Simulation summary

Compound & Symmetry & Case & Method & Remark & Result \\
\hline
TiSiO4 & I-4, #82 & - & PW91 & doubtful & mh* (harmonic average over directions) 1.676 mₑ \\
HgZn3S3Se & P3m1, #156 & uniaxial [1-100] strain of +3% & DFT-PBEsol & - & mh* (harmonic average over directions) 0.311 mₑ; ΔE vs. the undeformed cell 3.948 meV/atom; longitudinal stress in uniaxial tension (+) or compression (−) 2.135 GPa \\
GaSc3O6 & R3 & -1% biaxial strain in the (0001) plane & r2SCAN+rVV10 & doubtful & mh* (harmonic average over directions) 2.927 mₑ \\
YInGa2N4 & Cm, #8 & - & vdW-DF2 & - & mh* (harmonic average over directions) 0.605 mₑ \\